First-principles data

3C-SiC in F-43m, Cl on C's site, charge +1, no free-carrier scattering, 1e20 defects/cm³ / PBEsol (partly with r2SCAN force constants) + T-matrix and Boltzmann transport (remark: the same calculation in r2SCAN missed its lab check on dopants that give free carriers; the defect's scattering is probably a little low; from a small supercell, whose images affect the defect strongly) / mean phonon-defect scattering rate from the force-constant change alone (2 THz): 0.18 ns⁻¹ / mean phonon-defect scattering rate from the force-constant change alone (3 THz): 1.3 ns⁻¹ / mean phonon-defect scattering rate from the force-constant change alone (4 THz): 7.1 ns⁻¹ / mean phonon-defect scattering rate from the force-constant change alone (6 THz): 230 ns⁻¹ / mean phonon-defect scattering rate from the force-constant change alone (8 THz): 110 ns⁻¹ / mean phonon-defect scattering rate from the force-constant change alone (12 THz): 120 ns⁻¹